First-principles data

## buckled-dimer Si0.5Ge0.5(100)p(2×2) surface without adsorbates, surface Si atom (bonded to 3 Ge, and to Br of the adsorbate; 0.5 Å below the adsorbate-free surface's top heavy atom) beside reacted HBr (split into Br (on Si) and H (on Ge)), coverage 0.82 per nm²
PBEsol ΔSCF on r2SCAN+rVV10 geometries results
remark: its lab check passed, but had no case like this; one random arrangement of the alloy; other products may be lower
core-level Si 2p3/2 binding energy (from the vacuum level of the adsorbate-free surface, calibrated to one measured line): 104.94 eV
core-level Si 2p3/2 binding-energy shift (relative to the substrate's own line): 0.65 eV

## amorphous Al2O3 surface with F at an areal density of 7.2 atoms/nm², Si atom (bonded to 2 H and 2 I) of intact adsorbed SiH2I2, coverage 0.90 per nm²
PBEsol ΔSCF on r2SCAN+rVV10 geometries results
remark: its lab check passed, but had no case like this; one small patch, and a learned potential made the glass; the surface is metastable, as it has a lower form
core-level Si 2p3/2 binding energy (from the vacuum level of the adsorbate-free surface, calibrated to one measured line): 108.01 eV